Calculated properties

At the HSE06 level, substitutional Ge on the Al site paired with H at an interstitial site in alpha-aluminum oxide (charge -1, spin 1/2, about C3 symmetry, nucleus: O with 4 Al at 1.84 to 1.99 Å, 5.09 Å from the atom with the most spin, mean of 3 alike) shows an a_iso(¹⁷O) of -3.28 MHz, an anisotropic ¹⁷O hyperfine coupling constant b (A∥ = a + 2b) of -0.55 MHz, a ¹⁷O C_Q of 2.77 MHz, an asymmetry parameter of the electric-field-gradient (EFG) tensor of 0.47, a net unpaired spin inside the atomic Voronoi polyhedron of 0.003 electrons and a p-orbital spin population in the atom's PAW sphere of 0.002 electrons. At the PBE0-D3(BJ)//ωB97X-D3(BJ) level, gas-phase ligand exchange between ReCl₅ and AlH₃ to form ReHCl₄ and AlH₂Cl (remark: not checked against measurements; strong spin-orbit coupling is left out) shows an enthalpy of reaction at 298 K of -100.0 kJ mol⁻¹. According to r²SCAN, H interstitial in amorphous InGaZnO₄ (cooling rate 3 K/ps) (mean for O sites with a first coordination shell of 1 In, 2 Ga and 1 Zn) (remark: a learned potential made the glass; not checked against measurements) has an energy relative to the average O site, charge +1 of 0.06 eV. At the optB88-vdW//rev-vdW-DF2 level, Al(N(CH3)2)2Cp adsorbed on Al-terminated RuAl(100) (remark: the same calculation in rev-vdW-DF2 missed its lab check) shows a formation energy E_f with respect to Al(N(CH₃)₂)2Cp(g) of -3.21 eV and a formation energy relative to Al(s), CH₄(g), NH₃(g) and H₂(g) of 5.70 eV. At the a collision-limit estimate on CCSD(T)//PBE0-D3(BJ) with Lindemann falloff level, the gas-phase reaction CH3C(O)CHCCH2 → CH3CO + CH2CCH (remark: not checked against measurements) shows a lg(k_upper / s⁻¹) at 300 °C, 100 Pa of N₂ of -9.1. At the HSE06 (relaxed in HSE06) level, N on O's site in amorphous In-Zn oxide (In:Zn = 1:1) (at an O site originally bonded to Zn at 1.96 Å, In at 2.09 Å, In at 2.14 Å, Zn at 2.22 Å, Fermi level at the conduction band minimum, against ½N2 and ½O2) (remark: a learned potential made the glass; not checked against measurements, and a related check on crystals missed; one site in one model; includes a lasting rearrangement of the glass) shows an E^f (q = +1) of 4.90 eV. According to optB86b-vdW, an antiparallel bilayer of ZrS2 on H-MoTe2 midway between AbA BaC and AbA CbA stacking (sites lettered from the bottom, anions in capitals, strained to a common lattice) (remark: not checked against measurements; rough, as the gap is nearly or fully closed; sensitive to the choice of valence shells) has a ΔE relative to AbA BaC stacking of 6.27 meV per unit cell and a vertical separation between the closest atomic planes of neighboring layers of 3.261 Å. According to RPBE//rev-vdW-DF2, the reaction SiH3SiH2SiH2* → SiH2SiH2* + SiH3* on Si-terminated MnP-type RhSi(011) (axes b < a < c) has an E_TS − E_IS, with the adsorbed reactant as initial state of 0.67 eV. According to r²SCAN with HSE06 band edges, substitutional Sn on the Zr site in zircon (ZrSiO₄) (remark: a further charge may be stable) has a max. stable charge state q of 0.00 e and a lowest stable charge state of -2 e. According to r²SCAN, an O atom (bonded to 3 In and 1 Ga; 2.01 Å from the defect) at interstitial H (charge -1; as a hydroxyl; nearest metals Zn at 2.3 Å, Zn at 2.5 Å, In at 2.5 Å, In at 2.8 Å and Ga at 3.0 Å) in amorphous In-Ga-Zn-O (In:Ga:Zn = 3:1:1) (remark: not checked against measurements; a learned potential made the glass; metals trap two of the electrons, and in HSE06 such forms are almost never as stable as charge +1; includes a lasting rearrangement of the glass; without the cell's charged background, about 0.2 eV higher per unit of positive charge; with the core hole its sign may differ) has an O 1s BE shift (initial state only) vs. mean O BE of the defect-free film of 0.05 eV and an initial-state O 1s core-level binding energy shift relative to the same atom in the defect-free structure of -0.05 eV. At the RPBE level, Al substituting on the Mo site at the (211) twin interface in C11b-type MoSi₂ (one solute per 0.85 nm² of boundary area) (remark: not checked against measurements) shows an energy change on moving the solute from a substitutional site in bulk MoSi₂ to the most stable segregation site of -1.57 eV. At the r²SCAN on HSE06 geometries level, a substitutional Co dopant in Si (silicon) (charge -1, spin 1, about Cs symmetry, nucleus: Si with 1 Co at 2.31 Å and 3 Si at 2.33 to 2.38 Å, 2.31 Å from the atom with the most spin, mean of 2 alike) shows a net unpaired spin inside the atomic Voronoi polyhedron of 0.045 electrons. According to optB88-vdW//rev-vdW-DF2, CCHCHCHCHO(a) → CCHCHCHCO(a) + H(a) on the Ni(111) facet (remark: not checked against measurements) has a ΔE_r (each adsorbed species calculated separately) of -0.20 eV. According to r²SCAN-D4//ωB97X-D3(BJ), dissociative electron attachment to gas-phase Ga(OSiH₃) giving Ga⁻ + SiH₃O (remark: not checked against measurements; an atom's spin-orbit lowering may be too small) has a 0 K thermochemical threshold energy of 4.48 eV. According to r²SCAN+rVV10, the reaction Si-H + HCl → Si-Cl + H2 of one molecule with one Si-H bond in hydrogenated amorphous silicon carbonitride (SiCN:H) with 39% H (modelled as Si36N22C28H54) (at one 1.5 Å bond picked for a low transition state, with the attacked Si bonded to 1 H, 2 N and 1 C, and the leaving H to 1 Si, at the transition state) (remark: the glass is a bond-switching model) has a ν_imag (rest of the glass frozen) of 323 1/cm, a leaving-group distance d(Si–H_lg) at the attacked Si of 2.14 Å, a separation between the Si under attack and the incoming molecule's Cl of 3.60 Å, a distance between the Cl of the molecule and the transferred H of 2.09 Å and a H–H distance between the leaving and transferred atoms of 0.78 Å. At the DD-PBE0 on HSE06 geometries level, substitutional C on the N site paired with a vacancy on the O sublattice in orthorhombic Si₂N₂O (disilicon dinitride oxide) (Cmc2₁) (charge +2, spin 1/2, about C1 symmetry, nucleus: Si with 1 O at 1.61 Å, 2 N at 1.70 to 1.75 Å and 1 C at 1.80 Å, 1.8 Å from the atom with the most spin) shows a net unpaired spin inside the atomic Voronoi polyhedron of 0.015 electrons. At the PBEsol + Landauer transport level, asymmetric Σ75 boundary between bcc W grains with (3 4̄ 0) and (2 1̄1 10) boundary planes, misorientation 52.2°, with an interstitial O atom (site 2 of 117, sorted from most to least stable with an ML potential, 0.66 solute atoms nm⁻²) (remark: the same calculation in r2SCAN missed its lab check on pure metals' clean boundaries) shows a RA_doped − RA_clean of 0.030 fΩ m², an area-normalized resistance of 1.51 fΩ m², an average probability that an electron coming from the (3 4̄ 0) grain is reflected of 57.1 %, an average probability that an electron coming from the (2 1̄1 10) grain is reflected of 57.7 % and a conductance per area from the Landauer formula of 0.3807 ×10¹⁵ S/m². According to rev-vdW-DF2, surface decomposition of CH₂NH* to CHNH* + H* on the Si termination of NiSi₂(111) (remark: this method missed its lab check) has an E_TS − E_IS, with the adsorbed reactant as initial state of 0.93 eV and a saddle-point energy with respect to the gaseous reactant of -0.49 eV. At the ωB97M-V/SMD//B3LYP-D4 with no outer waters level, the aqueous equilibrium [Y(H2O)8]³⁺ + C3H2O4²⁻ ⇌ [Y(C3H2O4)(H2O)5]⁺ + 3 H2O (ligand, in any protonation state: malonate) (remark: this method missed its lab check; the method's mean absolute error on like measurements is 8.1 log units) shows a binding constant expressed as log10 K at 25 °C of 14.6 and a standard Gibbs free energy of reaction at 25 °C of -83.4 kJ mol⁻¹. At the HSE06 on r²SCAN+rVV10 geometries level, antipolar orthorhombic (Pbca) ZrO2 with C on 12.5% of the cation sites (stress-free, one quasi-random Zr28C4O64 cell) (remark: not checked against measurements) shows a ΔE vs. monoclinic (P2_1/c) of 84.8 meV per formula unit. At the RPBE//rev-vdW-DF2 level, Al–ligand bond cleavage on Al-terminated Al₃Ti(110) (Al(CH₃CH(CH₂)CH₃)I* → AlI* + CH₃CH(CH₂)CH₃*) shows an E_TS − E_IS, with the adsorbed reactant as initial state of 0.55 eV. At the optB88-vdW//r²SCAN+rVV10 level, the reaction Ru(chd)(CO)3 → C9H7O3Ru* + H* (by C-H scission; Ru(chd)(CO)3 = tricarbonyl(1,3-cyclohexadiene)ruthenium) at a full inhibitor layer of ethanol (bound by EtOH → C2H5O* + ½ H2; 5.7 per nm²), less one molecule per cell, on clean Ru(0001) (supercell area of 1.57 nm²) (remark: not checked against measurements; the inhibitors move aside, over an unknown barrier) shows a ΔE_r for forming the adsorbed products from the non-interacting reactants of -0.33 eV. According to rev-vdW-DF2, the reaction Mo(CH3NCH2)(N(CH3)2)* → Mo(N(CH3)2)* + CH3NCH2* on Mo/N-terminated β-Mo2N(001) (remark: this method puts whole depositions too far uphill) has a ΔE_r (each adsorbed species calculated separately) of 0.60 eV. According to PBEsol, the band of the N-H stretch of weakly hydrogen-bonded NH bonded to three Al (2 modes per cell) at the reacting site before the step N-H* + HfCl4 → N-HfCl3* + HCl on AlN(10-10), with one NH2 on each top Al and one H on each top N (0.9 nm² cell) has an intensity-weighted ⟨ν̃_harm⟩ of 3138 1/cm.